Relaxed structures from a DFT study of interstitial O at the perfect basal screw dislocation in AlN (P63mc)

They can include metastable forms and reference structures, such as a clean host or a free molecule. Learned potentials proposed many of the starting structures, and made any amorphous part.

The defect in the dipole's cell (Al288N288O, charge -2), relaxed in r2SCAN:
577
Lattice="16.2484 -14.9327 1.5532 16.1962 14.9327 -1.5536 0 0 12.4276" pbc="T T T"
N 22.7 7.205 -0.648
Al 10.134 7.74 -0.607
Al 22.699 5.311 -0.538
Al 20.919 7.781 -0.463
Al 11.939 10.218 -0.468
N 20.902 4.708 -0.361
Al 11.946 5.263 -0.386
N 11.929 7.154 -0.441
N 17.319 7.181 -0.36
Al 15.525 7.768 -0.36
N 15.521 9.661 -0.369
N 20.919 9.679 -0.448
Al 17.311 10.261 -0.358
N 15.538 4.679 -0.274
Al 17.328 5.285 -0.282
N 17.307 12.155 -0.294
Al 15.506 12.753 -0.283
N 11.93 2.174 -0.158
Al 20.924 2.808 -0.198
N 17.323 2.196 -0.102
Al 15.535 2.783 -0.121
N 15.568 -0.3 0.126
Al 17.356 0.299 0.107
N 20.977 -0.294 0.204
Al 11.961 0.271 0.164
N 3.776 2.196 0.175
Al 29.092 2.852 0.158
N 17.365 -2.778 0.294
Al 15.569 -2.198 0.269
Al 22.774 0.342 0.299
N 11.964 -2.811 0.359
Al 20.974 -2.188 0.393
N 10.201 -0.325 0.355
Al 10.176 -2.215 0.509
Al 7.444 2.77 0.508
N 25.306 2.925 0.523
N 10.165 -5.294 0.634
Al 22.764 -4.691 0.622
N 22.754 -2.796 0.599
N 7.444 4.666 0.572
Al 25.416 5.001 0.609
N 26.381 -5.299 0.917
Al 6.53 -4.69 0.949
Al 9.229 5.251 0.948
N 9.216 7.148 0.932
Al 23.653 7.715 0.896
N 6.513 -2.782 0.968
Al 26.387 -2.302 1.084
Al 23.588 2.933 1.122
N 23.503 4.825 1.052
N 20.011 7.196 1.11
Al 12.836 7.751 1.12
N 12.836 9.635 1.099
Al 20.009 10.261 1.12
N 28.184 -2.841 1.169
Al 4.722 -2.205 1.173
Al 27.988 0.383 1.221
N 9.18 2.169 1.236
N 12.851 4.669 1.194
Al 20.017 5.298 1.2
N 14.63 7.165 1.194
Al 18.218 7.776 1.186
N 18.214 9.671 1.188
Al 14.615 10.263 1.182
N 26.315 -0.491 1.294
Al 6.478 0.308 1.304
N 18.222 4.699 1.282
Al 14.641 5.272 1.262
N 14.607 12.157 1.255
Al 18.208 12.746 1.266
N 4.714 -0.307 1.369
N 31.763 -0.288 1.414
Al 1.098 0.306 1.449
N 14.632 2.185 1.449
N 20.001 2.21 1.402
Al 12.844 2.776 1.381
Al 18.223 2.801 1.428
N 14.68 -12.722 1.672
Al 18.241 -12.135 1.687
N 12.879 -0.316 1.731
N 18.262 -0.291 1.686
Al 14.658 0.284 1.662
Al 20.051 0.318 1.702
N 28.119 2.271 1.713
N 18.268 -10.234 1.831
Al 14.685 -9.629 1.845
N 14.668 -2.787 1.838
Al 18.267 -2.189 1.84
Al 4.683 2.795 1.769
N 12.907 -10.188 1.926
Al 20.056 -9.648 1.919
N 14.685 -7.732 1.909
Al 18.267 -7.16 1.926
N 18.27 -5.264 1.92
Al 14.667 -4.684 1.915
N 20.056 -2.783 1.941
Al 12.869 -2.217 1.884
Al 9.222 0.252 1.899
N 6.438 2.163 1.93
N 20.06 -7.755 2.012
Al 12.876 -7.169 1.977
N 12.88 -5.269 1.998
Al 20.065 -4.679 1.994
N 23.675 -0.293 1.998
Al 26.353 2.929 2.014
N 9.234 -2.796 2.104
Al 6.51 5.251 2.115
N 9.227 -7.821 2.177
Al 23.667 -7.197 2.228
N 23.665 -5.306 2.197
Al 9.245 -4.712 2.2
Al 23.674 -2.189 2.172
N 26.404 4.808 2.237
N 7.447 -5.282 2.475
Al 25.458 -4.734 2.468
Al 7.452 -2.208 2.507
N 10.162 4.66 2.547
N 22.696 7.231 2.508
Al 10.138 7.737 2.504
N 25.422 -2.867 2.574
Al 22.678 5.34 2.61
Al 11.931 10.246 2.635
N 3.805 -2.777 2.726
Al 29.055 -2.146 2.732
N 7.501 -0.307 2.712
Al 11.948 5.263 2.721
N 11.933 7.153 2.665
N 17.318 7.184 2.749
Al 15.525 7.771 2.746
Al 20.912 7.791 2.651
N 15.521 9.665 2.735
N 20.915 9.686 2.66
Al 17.312 10.263 2.748
Al 25.414 0.267 2.756
N 22.638 2.209 2.794
Al 10.157 2.775 2.777
N 15.537 4.682 2.833
N 20.892 4.726 2.776
Al 17.326 5.287 2.828
N 17.306 12.158 2.811
Al 15.507 12.756 2.821
N 29.035 -0.255 2.851
N 11.932 2.173 2.948
Al 20.893 2.829 2.925
N 2.015 -0.291 2.975
Al 3.798 0.303 2.97
Al 30.819 0.312 2.966
N 17.322 2.199 3.007
Al 15.534 2.785 2.986
N 17.351 -12.728 3.22
Al 15.56 -12.13 3.231
N 15.566 -0.299 3.233
Al 17.353 0.301 3.213
N 20.93 -0.296 3.317
Al 11.961 0.27 3.268
N 3.778 2.194 3.281
Al 29.052 2.815 3.267
N 15.585 -10.227 3.383
Al 17.367 -9.643 3.393
N 17.362 -2.779 3.4
Al 15.567 -2.196 3.375
Al 22.688 0.351 3.399
N 20.963 -10.24 3.471
Al 11.977 -9.611 3.502
N 11.974 -7.717 3.544
N 17.369 -7.745 3.472
Al 15.572 -7.156 3.466
N 15.574 -5.26 3.471
Al 17.366 -4.675 3.465
N 11.964 -2.81 3.466
Al 20.958 -2.191 3.5
N 10.201 -0.326 3.459
N 25.389 2.202 3.525
Al 20.967 -7.173 3.583
N 20.967 -5.276 3.565
Al 11.956 -4.712 3.558
Al 10.176 -2.216 3.61
Al 7.446 2.767 3.614
Al 10.142 -7.221 3.698
N 10.162 -5.29 3.738
Al 22.762 -4.682 3.725
N 22.736 -2.786 3.706
N 7.446 4.661 3.677
N 22.756 -7.786 3.757
Al 25.435 5.325 3.763
N 26.392 -5.309 4.027
Al 6.528 -4.687 4.046
N 9.216 7.14 4.036
Al 23.63 7.793 4.019
N 6.513 -2.779 4.071
Al 26.386 -2.197 4.128
N 23.643 4.722 4.13
Al 9.229 5.247 4.052
Al 23.665 2.819 4.197
N 20.005 7.202 4.225
Al 12.835 7.76 4.222
N 12.835 9.65 4.199
Al 20.01 10.262 4.231
N 28.177 -2.796 4.271
Al 4.722 -2.206 4.28
N 26.401 -0.317 4.288
N 9.182 2.168 4.342
N 12.852 4.667 4.301
Al 20.005 5.307 4.323
N 14.629 7.17 4.301
Al 18.214 7.78 4.296
N 18.214 9.675 4.296
Al 14.622 10.259 4.289
Al 6.478 0.307 4.41
Al 28.158 0.305 4.448
N 18.218 4.7 4.395
Al 14.64 5.274 4.37
N 14.622 12.151 4.363
Al 18.208 12.746 4.373
N 4.715 -0.307 4.475
N 31.757 -0.281 4.509
Al 1.099 0.306 4.549
N 19.992 2.208 4.52
Al 12.844 2.775 4.488
Al 18.216 2.802 4.541
N 14.633 2.186 4.557
N 14.65 -12.718 4.76
Al 18.245 -12.135 4.792
N 12.879 -0.312 4.838
N 18.248 -0.294 4.797
Al 14.659 0.286 4.769
Al 20.029 0.317 4.82
N 28.144 2.213 4.812
N 18.27 -10.235 4.937
Al 14.675 -9.64 4.949
N 14.668 -2.784 4.945
Al 18.26 -2.191 4.948
Al 4.688 2.795 4.873
N 12.895 -10.218 5.025
Al 20.057 -9.647 5.025
N 14.672 -7.739 5.017
Al 18.265 -7.16 5.033
N 18.267 -5.265 5.027
Al 14.667 -4.681 5.022
N 20.046 -2.786 5.05
Al 12.87 -2.211 4.989
Al 9.222 0.252 5.005
N 6.441 2.162 5.036
N 20.058 -7.754 5.118
Al 12.869 -7.156 5.09
N 12.876 -5.262 5.11
Al 20.061 -4.681 5.1
N 23.707 -0.292 5.073
Al 26.374 2.826 5.05
N 9.236 -2.786 5.21
Al 6.512 5.252 5.218
N 9.219 -7.715 5.313
Al 23.675 -7.189 5.332
N 23.679 -5.291 5.298
Al 9.248 -4.695 5.303
Al 23.678 -2.19 5.263
N 26.375 4.714 5.26
N 7.444 -5.24 5.59
Al 25.474 -4.695 5.552
N 25.454 -2.803 5.634
Al 7.45 -2.206 5.613
N 22.711 7.191 5.596
Al 10.138 7.734 5.598
N 10.161 4.66 5.655
Al 22.723 5.288 5.693
Al 11.931 10.241 5.747
N 3.807 -2.776 5.836
N 7.5 -0.306 5.819
Al 25.446 0.298 5.827
Al 11.947 5.261 5.825
N 11.932 7.151 5.766
Al 20.922 7.779 5.758
N 15.524 9.663 5.844
N 20.924 9.678 5.768
Al 29.073 -2.181 5.86
N 22.664 2.186 5.889
Al 10.156 2.775 5.884
N 15.537 4.681 5.941
N 20.923 4.715 5.871
Al 17.325 5.288 5.94
N 17.318 7.183 5.859
Al 15.525 7.77 5.855
Al 17.314 10.264 5.858
N 17.311 12.157 5.92
Al 15.513 12.755 5.936
N 29.085 -0.289 6
Al 20.914 2.815 6.027
N 2.014 -0.29 6.079
Al 3.797 0.305 6.074
Al 30.858 0.309 6.09
N 11.932 2.174 6.056
N 17.322 2.198 6.12
Al 15.534 2.785 6.095
N 17.346 -12.728 6.319
Al 15.554 -12.13 6.324
N 15.564 -0.298 6.343
Al 17.35 0.301 6.326
N 20.943 -0.301 6.416
Al 11.962 0.273 6.377
N 3.782 2.195 6.383
Al 29.065 2.809 6.366
N 15.582 -10.23 6.483
Al 17.366 -9.643 6.497
N 17.36 -2.78 6.51
Al 15.566 -2.195 6.483
Al 22.712 0.326 6.494
N 20.966 -10.24 6.576
Al 11.968 -9.635 6.591
N 11.956 -7.733 6.65
N 17.367 -7.746 6.577
Al 15.569 -7.158 6.569
N 15.573 -5.261 6.576
Al 17.365 -4.676 6.572
N 11.966 -2.796 6.574
Al 20.961 -2.198 6.601
N 10.201 -0.319 6.568
N 25.406 2.202 6.588
Al 20.968 -7.174 6.687
N 20.968 -5.277 6.669
Al 11.964 -4.689 6.668
Al 10.175 -2.207 6.718
Al 7.445 2.771 6.722
Al 10.157 -7.155 6.833
Al 22.763 -4.688 6.825
N 22.743 -2.793 6.799
N 7.445 4.667 6.785
N 22.757 -7.785 6.857
N 10.166 -5.256 6.852
Al 25.449 5.282 6.851
N 26.392 -5.312 7.113
N 9.218 7.148 7.141
Al 23.639 7.77 7.117
Al 6.525 -4.666 7.162
N 6.511 -2.767 7.184
Al 26.391 -2.203 7.221
N 23.66 4.698 7.23
Al 9.23 5.251 7.159
N 26.418 -0.32 7.331
Al 23.686 2.794 7.309
N 20.013 7.193 7.328
Al 12.837 7.746 7.324
N 12.84 9.628 7.298
Al 20.014 10.258 7.338
N 28.18 -2.802 7.39
Al 4.718 -2.199 7.389
N 12.85 4.669 7.408
Al 20.026 5.298 7.424
N 14.63 7.163 7.408
Al 18.22 7.776 7.403
N 18.218 9.672 7.403
Al 14.619 10.26 7.395
Al 6.476 0.312 7.517
N 9.18 2.171 7.451
N 18.231 4.697 7.499
Al 14.639 5.271 7.477
N 14.621 12.152 7.47
Al 18.209 12.746 7.483
N 4.711 -0.302 7.583
N 31.77 -0.284 7.628
Al 28.175 0.302 7.592
N 20.01 2.204 7.625
Al 12.843 2.776 7.596
Al 18.229 2.798 7.648
Al 1.107 0.307 7.661
N 14.631 2.186 7.665
N 14.662 -12.721 7.859
Al 18.252 -12.134 7.891
N 12.878 -0.309 7.948
N 18.26 -0.294 7.904
Al 14.658 0.287 7.879
Al 20.047 0.313 7.927
N 28.172 2.215 7.9
N 18.275 -10.234 8.037
Al 14.674 -9.639 8.049
Al 4.683 2.797 7.981
N 12.888 -10.222 8.107
Al 20.061 -9.647 8.129
N 14.67 -7.738 8.121
Al 18.269 -7.159 8.137
N 18.27 -5.264 8.133
Al 14.669 -4.679 8.127
N 14.668 -2.783 8.053
Al 12.871 -2.206 8.101
Al 18.265 -2.192 8.055
Al 9.221 0.256 8.114
N 6.438 2.166 8.142
N 20.061 -7.753 8.223
Al 12.87 -7.155 8.192
N 12.878 -5.262 8.211
Al 20.065 -4.682 8.207
N 20.054 -2.786 8.156
N 23.711 -0.313 8.165
Al 26.4 2.808 8.169
N 9.232 -2.777 8.319
N 26.395 4.701 8.336
Al 6.51 5.252 8.329
N 9.234 -7.743 8.401
Al 23.669 -7.2 8.436
N 23.665 -5.309 8.401
Al 9.244 -4.679 8.418
Al 23.682 -2.211 8.359
Al 25.461 -4.737 8.636
N 7.447 -5.255 8.69
N 25.436 -2.873 8.686
Al 7.448 -2.195 8.724
N 22.719 7.18 8.692
Al 10.134 7.741 8.711
N 10.16 4.663 8.762
Al 22.743 5.274 8.801
N 3.808 -2.779 8.943
N 7.498 -0.298 8.928
Al 25.459 0.242 8.893
Al 11.945 5.264 8.933
N 11.929 7.156 8.875
Al 20.929 7.771 8.863
N 15.522 9.66 8.949
N 20.927 9.673 8.874
Al 11.95 10.203 8.852
Al 29.07 -2.157 8.988
N 22.691 2.185 9.006
Al 10.155 2.778 8.992
N 15.538 4.678 9.045
N 20.935 4.71 8.975
Al 17.326 5.285 9.04
N 17.318 7.18 8.961
Al 15.524 7.767 8.96
Al 17.311 10.262 8.963
N 17.308 12.157 9.027
Al 15.508 12.756 9.044
N 29.078 -0.27 9.136
Al 20.936 2.809 9.137
N 2.015 -0.289 9.193
Al 3.797 0.307 9.185
Al 30.844 0.322 9.208
N 11.93 2.176 9.164
N 17.324 2.195 9.221
Al 15.536 2.783 9.201
N 17.368 -12.729 9.418
Al 15.586 -12.125 9.417
N 15.568 -0.299 9.45
Al 17.357 0.299 9.432
Al 29.15 2.878 9.417
N 20.965 -0.302 9.524
Al 11.96 0.274 9.486
N 3.778 2.198 9.494
N 15.596 -10.223 9.574
Al 17.376 -9.639 9.597
N 17.365 -2.778 9.617
Al 15.569 -2.197 9.591
Al 22.739 0.327 9.599
N 20.964 -10.238 9.684
Al 11.977 -9.617 9.685
N 11.956 -7.72 9.745
N 17.373 -7.742 9.681
Al 15.576 -7.151 9.671
N 15.577 -5.256 9.679
Al 17.369 -4.674 9.679
N 11.965 -2.801 9.68
Al 20.969 -2.198 9.708
N 10.2 -0.32 9.676
N 25.439 2.155 9.684
Al 20.967 -7.174 9.795
N 20.969 -5.278 9.778
Al 11.964 -4.697 9.775
Al 10.176 -2.209 9.83
Al 7.443 2.77 9.829
Al 10.157 -7.164 9.938
Al 22.765 -4.695 9.932
N 22.751 -2.8 9.904
N 7.445 4.665 9.893
N 22.758 -7.784 9.969
N 10.164 -5.261 9.953
Al 25.482 5.266 9.957
N 26.383 -5.298 10.229
N 26.428 -0.548 10.25
Al 23.647 7.765 10.217
Al 6.529 -4.673 10.268
N 6.513 -2.771 10.289
Al 26.411 -2.346 10.253
N 23.675 4.698 10.347
Al 9.228 5.252 10.268
N 9.217 7.149 10.25
Al 23.74 2.789 10.436
N 20.007 7.192 10.428
Al 12.838 7.741 10.439
N 12.841 9.619 10.419
Al 20.013 10.258 10.442
N 28.206 -2.868 10.488
Al 4.72 -2.2 10.496
N 12.85 4.671 10.515
Al 20.014 5.296 10.519
N 14.633 7.161 10.515
Al 18.217 7.776 10.506
N 18.215 9.671 10.508
Al 14.62 10.255 10.503
Al 6.477 0.311 10.626
N 9.179 2.171 10.558
N 18.223 4.695 10.599
Al 14.642 5.269 10.583
N 14.616 12.144 10.577
Al 18.208 12.746 10.589
N 4.713 -0.303 10.691
N 31.765 -0.281 10.742
N 20.008 2.198 10.721
Al 12.843 2.777 10.702
Al 18.229 2.796 10.75
Al 1.1 0.31 10.773
Al 28.044 0.437 10.76
N 14.631 2.186 10.77
N 14.718 -12.712 10.942
N 28.363 2.398 10.937
Al 18.243 -12.134 11.006
N 18.267 -0.294 11.01
Al 14.659 0.285 10.984
Al 20.059 0.31 11.033
N 18.269 -10.233 11.148
Al 14.705 -9.615 11.146
N 12.879 -0.313 11.054
Al 4.682 2.796 11.09
N 12.937 -10.154 11.166
Al 20.056 -9.647 11.239
N 14.691 -7.721 11.225
Al 18.268 -7.159 11.246
N 18.271 -5.263 11.241
Al 14.668 -4.686 11.235
N 14.668 -2.787 11.159
Al 12.87 -2.212 11.208
Al 18.27 -2.191 11.162
Al 9.221 0.255 11.222
N 20.06 -7.754 11.331
Al 12.875 -7.172 11.301
N 12.878 -5.27 11.316
Al 20.067 -4.679 11.316
N 20.061 -2.783 11.265
N 23.741 -0.332 11.295
N 6.438 2.165 11.251
N 9.234 -2.788 11.428
Al 26.46 2.727 11.37
N 26.456 4.712 11.396
Al 6.509 5.252 11.435
N 9.238 -7.752 11.494
Al 23.672 -7.19 11.548
N 23.676 -5.29 11.515
Al 9.25 -4.697 11.53
Al 23.668 -2.226 11.473
N 7.449 -5.259 11.793
Al 25.471 -4.708 11.772
N 25.465 -2.807 11.842
Al 7.451 -2.205 11.832
Al 25.584 -0.128 11.887
N 10.16 4.662 11.869
N 3.807 -2.779 12.047
N 7.499 -0.305 12.035
O 26.791 1.103 12.024
Al 29.059 -2.181 12.065
N 22.682 2.179 12.106
Al 10.155 2.778 12.098
N 29.07 -0.306 12.213
N 2.015 -0.29 12.299
Al 3.797 0.305 12.293
Al 30.827 0.308 12.311
N 17.351 -12.725 12.537
Al 15.553 -12.131 12.546
N 15.581 -10.225 12.696
Al 17.367 -9.644 12.712
N 20.963 -10.239 12.792
Al 12.009 -9.662 12.784
N 17.373 -7.745 12.791
Al 15.578 -7.151 12.784
N 15.578 -5.256 12.79
Al 17.369 -4.674 12.786
N 11.98 -7.741 12.858
Al 20.967 -7.174 12.903
N 20.97 -5.278 12.885
Al 11.959 -4.714 12.881
N 22.757 -7.784 13.074
Al 10.156 -7.229 13.06
